- CaIrB (P-6m2): DFT (r2SCAN) V_zz(Ca) -4.15 ×10²¹ V/m², η_Q(Ca) 0.00, Ca NQCC (absolute value) 4.09 MHz, maximum calcium nuclear quadrupole resonance (NQR) frequency 0.877 MHz, V_zz(B) 1.65 ×10²¹ V/m², η_Q(B) 0.00
- ScMg (Pmmn): DFT (r2SCAN) calculated E_g 0.0 eV
- Ca5Rh12Ga7 (R-3m): DFT (r2SCAN) shortest Rh–Ga bond length 2.48 Å, shortest Ca–Rh bond length 3.05 Å, shortest Ca–Ga bond length 3.22 Å
- FeVO4 (C2/m): r2SCAN+U shifted to the HSE06 gap direct absorption onset at α = 1 μm⁻¹ 3.05 eV, calculated energy difference ΔE (absorption onset minus band gap) 0.06 eV, direct absorption onset at α = 10 μm⁻¹ 3.42 eV, direct contribution to the absorption coefficient at 589 nm 0.00 per μm, theoretical maximum power conversion efficiency of a 0.5 μm thick solar cell from direct absorption 3.8 %
- LaYMn2Si2 (P4mm): DFT (r2SCAN) average Bader volume of La 24.7 Å^3, average Bader volume of Y 18.5 Å^3, average Bader volume of Mn 14.1 Å^3, average Bader volume of Si 26.6 Å^3
- C16H19NO (P-1): r2SCAN+rVV10 N 2p PDOS per atom integrated over occupied states 3.8, centroid of the occupied N 2p PDOS (E_VBM = 0) -6.04 eV
- Sr2Pt3ZnAs4 (P-4m2): DFT (r2SCAN) abs. cross section per particle volume (small sphere in water, 400–700 nm) 21 μm²/μm³, abs. cross section per particle volume (small sphere in water, 700–1350 nm) 7.0 μm²/μm³
- K3SrNp2O9 (P-3m1): hybrid DFT (HSE06) largest absolute integrated magnetization in any Np atomic sphere 0.98 μB
- Sr6Pt(CN2)2N3 (P21212): hybrid DFT (HSE06) largest absolute integrated magnetization in any Pt atomic sphere 0.32 μB, largest absolute integrated magnetization in any N atomic sphere 0.24 μB
- ZrPdZn2 (F-43m): DFT (r2SCAN) elastic stiffness constant C11 152 GPa, elastic stiffness constant C12 126 GPa, elastic stiffness constant C44 55.4 GPa
- Ba6Rh2Pt (P-31m): DFT (r2SCAN) shear modulus 9.6 GPa, E 25.5 GPa, transverse contraction ratio 0.32, density ρ 5.49 g/cm³, bulk modulus under hydrostatic loading 24.0 GPa, universal anisotropic index 0.03
- tetragonal BaPbO3: DFT (r2SCAN) calculated minimum direct band gap with spin-orbit coupling 0.10 eV
- TaOF3 (P42/mnm): r2SCAN+SOC hole-band spin splitting 0.00 meV, linear spin-splitting coefficient for holes 0.00 eV Å, conduction-electron spin splitting 0.00 meV, conduction band spin splitting parameter α_c 0.00 eV Å
- KBe2MoF8 (R-3): r2SCAN+U shortest Be–F bond length 1.47 Å, shortest Mo–F bond length 2.07 Å, shortest K–F bond length 2.84 Å
- VIrCuGa (F-43m): r2SCAN shifted to the HSE06 gap long-wavelength refractive index 5.64, electronic dielectric constant 31.8, 589 nm refractive index 3.03, direct absorption onset at α = 1 μm⁻¹ 1.12 eV, calculated energy difference ΔE (absorption onset minus band gap) 0.30 eV, direct absorption onset at α = 10 μm⁻¹ 1.15 eV
- Mg2AgBi (P4/mmm): DFT (r2SCAN) V_zz(Mg) 0.45 ×10²¹ V/m², η_Q(Mg) 0.00, Mg NQCC (absolute value) 2.16 MHz, maximum magnesium nuclear quadrupole resonance (NQR) frequency 0.648 MHz, V_zz(Ag) 5.64 ×10²¹ V/m², η_Q(Ag) 0.00
- Rh4SnAs3 (Imm2): DFT (r2SCAN) As 4s PDOS per atom integrated over occupied states 1.6, mean energy of the filled arsenic 4s states measured from the Fermi level -12.21 eV, As 4p PDOS per atom integrated over occupied states 3.3, mean energy of the filled arsenic 4p states measured from the Fermi level -4.74 eV
- BiMgPtO6 (P42nm): hybrid DFT (HSE06) calculated E_g 0.9 eV
- Ca12MgAg5 (Immm): DFT (r2SCAN) free-carrier plasma frequency 2.67 eV, r.m.s. Fermi speed 3.20 ×10⁵ m/s, bulk resistivity × electron mean free path 24.3 ×10⁻¹⁶ Ω m², minimum plasma frequency 2.55 eV, maximum plasma frequency 2.81 eV, ρ × λ (best axis) 23.1 ×10⁻¹⁶ Ω m²
- Mg2Ir2Ge (Immm): DFT (r2SCAN) DOS(E_F) 0.38 per eV per atom
- Gd6NpO12 (R-3): r2SCAN shifted to the HSE06 gap direct absorption onset at α = 1 μm⁻¹ 4.04 eV, calculated energy difference ΔE (absorption onset minus band gap) 0.33 eV, direct absorption onset at α = 10 μm⁻¹ 4.58 eV, direct contribution to the absorption coefficient at 589 nm 0.00 per μm, theoretical maximum power conversion efficiency of a 0.5 μm thick solar cell from direct absorption 0.1 %
- Y2Mg3Cu9 (C222): DFT (r2SCAN) wavelength at the reflectance minimum 470 nm, reflectivity at the dip wavelength 51 %
- ScZr2InC (P4/mmm): DFT (r2SCAN) ΔE_f -0.7 eV atom⁻¹
- K2ZnMnF6 (Fm-3m): r2SCAN+U mean atomic volume 14 Å³/atom
- Rb2UO2Se2 (C2/m): r2SCAN+rVV10 calculated minimum direct band gap 1.43 eV, calculated band gap with SOC 1.10 eV
- Nb3RuIr2 (Cmmm): DFT (r2SCAN) avg. Bader charge (Nb) 1.19 e, avg. Bader charge (Ru) -0.81 e, avg. Bader charge (Ir) -1.38 e
- Zr2Cu2Sn (P4/mbm): DFT (r2SCAN) average interband ε₂ between 800 and 2500 nm 36
- α-MnMoO4-type CrVO4 (C2/m): r2SCAN+U avg. Bader charge (Cr) 1.95 e, avg. Bader charge (V) 2.31 e, avg. Bader charge (O) -1.07 e
- FePd5 (P-62m): DFT (r2SCAN) unscreened intraband plasma energy 4.99 eV, lowest unscreened intraband plasma energy over electric-field directions 4.81 eV, lowest-energy plasmon 8.00 eV, plasmonic figure of merit −ε′/ε″ at 633 nm 0.46, solar absorptance of an opaque sample 31 %, daylight transmission at 10 nm thickness 19 %
- MgAg4Bi (F-43m): DFT (r2SCAN) interband contribution to ε_2 at 0.5 eV 57, interband contribution to ε_2 at 0.75 eV 25, interband contribution to ε_2 at 1 eV 20, interband contribution to ε_2 at 1.25 eV 26, interband contribution to ε_2 at 1.5 eV 31, interband contribution to ε_2 at 2 eV 26
- RhTe2 (Pa-3): DFT (r2SCAN) V_zz(Rh) -2.69 ×10²¹ V/m², η_Q(Rh) 0.00, V_zz(Te) 17.1 ×10²¹ V/m², η_Q(Te) 0.00
- HfTaNb2C4 (P2/m): DFT (r2SCAN) free-carrier plasma frequency 5.94 eV, r.m.s. Fermi speed 7.03 ×10⁵ m/s, bulk resistivity × electron mean free path 10.2 ×10⁻¹⁶ Ω m², minimum plasma frequency 5.67 eV, maximum plasma frequency 6.11 eV, ρ × λ (best axis) 9.61 ×10⁻¹⁶ Ω m²